Relaxed structures from a DFT study of Si3Ge (P-4m2) with Bi on 3.12% of the Ge sites (3.8×10²⁰ cm⁻³); ordered alloy, periodic array of neutral dopants, at the undoped r2SCAN lattice

They can include metastable forms, forms that only their symmetry keeps from distorting, and reference structures, such as a clean host or a free molecule. Many lattices were held, and may come from another functional.

A doped cell (1 Bi, 31 Ge and 96 Si atoms), relaxed in r2SCAN on the undoped crystal's lattice:
128
Lattice="7.7711 7.7711 10.9852 7.7711 -7.7711 -10.9852 -7.7711 7.7711 -10.9852" pbc="T T T"
Si 1.942 0 -17.869
Ge 0 0 -16.466
Ge 0 3.884 -16.474
Si 3.884 -1.945 -15.072
Si 0 1.945 -15.069
Si 3.884 1.945 -15.072
Si 1.942 -1.943 -13.73
Si -1.942 1.943 -13.73
Si 1.942 1.943 -13.73
Si -1.94 5.825 -13.731
Si 1.94 5.825 -13.731
Si 5.818 -3.879 -12.389
Si 1.942 0 -12.39
Si 5.829 0 -12.39
Si -1.938 3.885 -12.39
Si 1.938 3.885 -12.39
Si 5.818 3.879 -12.389
Ge 3.878 -3.878 -10.985
Ge 0 0 -10.985
Ge 3.886 0 -10.989
Ge -3.878 3.878 -10.985
Ge 0 3.886 -10.982
Ge 3.878 3.878 -10.985
Ge -3.837 7.771 -10.97
Ge 3.837 7.771 -10.97
Si 3.885 -1.938 -9.581
Si 7.771 -1.923 -9.574
Si 0 1.942 -9.58
Si 3.885 1.938 -9.581
Si 7.771 1.923 -9.574
Si -3.879 5.818 -9.581
Si 0 5.829 -9.581
Si 3.879 5.818 -9.581
Si 7.771 -5.642 -9.447
Si 7.771 5.642 -9.447
Si 1.943 -1.942 -8.24
Si 5.825 -1.94 -8.24
Si -1.943 1.942 -8.24
Si 1.943 1.942 -8.24
Si 5.825 1.94 -8.24
Si -5.796 5.814 -8.203
Si -1.939 5.828 -8.236
Si 1.939 5.828 -8.236
Si 5.796 5.814 -8.203
Si -5.796 9.728 -8.203
Si -1.939 9.714 -8.236
Si 1.939 9.714 -8.236
Si 5.796 9.728 -8.203
Si 5.822 -3.871 -6.883
Si 9.72 -3.871 -6.883
Si 1.945 0 -6.902
Si 5.828 0 -6.896
Si 9.714 0 -6.896
Si -1.945 3.884 -6.899
Si 1.945 3.884 -6.899
Si 5.822 3.871 -6.883
Si 9.72 3.871 -6.883
Si -1.944 7.771 -6.896
Si 1.944 7.771 -6.896
Si 5.829 7.771 -6.883
Ge 0 0 -5.505
Ge 3.884 0 -5.496
Ge 7.771 0 -5.493
Ge -3.884 3.887 -5.493
Ge 0 3.889 -5.5
Ge 3.884 3.887 -5.493
Ge 7.771 3.887 -5.489
Ge -3.882 7.771 -5.485
Ge 0 7.771 -5.493
Ge 3.882 7.771 -5.485
Si 3.9 -1.949 -4.102
Si 7.771 -1.943 -4.089
Si 11.642 -1.949 -4.102
Si 0 1.942 -4.102
Si 3.9 1.949 -4.102
Si 7.771 1.943 -4.089
Si 11.642 1.949 -4.102
Si 0 5.827 -4.089
Si 3.887 5.826 -4.086
Si 7.771 5.826 -4.084
Si 0 9.715 -4.089
Si 3.887 9.716 -4.086
Si -1.957 1.975 -2.782
Si 1.957 1.975 -2.782
Si -1.957 13.567 -2.782
Si 1.957 13.567 -2.782
Si 5.832 1.946 -2.746
Si 9.711 1.946 -2.746
Si -1.943 5.832 -2.749
Si 1.943 5.832 -2.749
Si 5.829 5.828 -2.745
Si -1.943 9.71 -2.749
Si 1.943 9.71 -2.749
Si 2.129 0 -1.538
Si 13.413 0 -1.538
Si 5.848 0 -1.411
Si 9.694 0 -1.411
Si 1.953 3.892 -1.404
Si 5.833 3.886 -1.405
Si 9.709 3.886 -1.405
Si 1.942 7.771 -1.405
Si 5.829 7.771 -1.405
Si 1.953 11.65 -1.404
Bi 0 0 0
Ge 7.771 0 0.002
Ge 0 3.934 -0.015
Ge 3.893 3.893 0
Ge 7.771 3.885 0.004
Ge 0 7.771 -0.002
Ge 3.885 7.771 -0.004
Ge 0 11.608 -0.015
Si 7.771 1.942 1.405
Si 3.892 1.953 1.404
Si 11.65 1.953 1.404
Si 3.886 5.833 1.405
Si 7.771 5.829 1.405
Si 3.886 9.709 1.405
Si 1.946 5.832 2.746
Si 5.828 5.829 2.745
Si 1.946 9.711 2.746
Si 5.826 3.887 4.086
Si 9.716 3.887 4.086
Si 5.826 7.771 4.084
Ge 3.887 3.884 5.493
Ge 7.771 3.882 5.485
Ge 11.656 3.884 5.493
Ge 3.887 7.771 5.489
Si 7.771 5.829 6.883
